Calculated properties

When Si-site Ga (Ga_Si) (site 4 of 5) in monoclinic ordered Si0.5Ge0.5 in Cm (1/15 substitution) is calculated with PET-OMAD-S (machine-learned potential), the ΔE_sub is 0.2 eV.
We ran GGA-PBEsol on rhombohedral NbTi2ZrN4(11-20) surface in R3m (4.6 Å thick) and found that its surface energy γ is 2.9 J/m^2.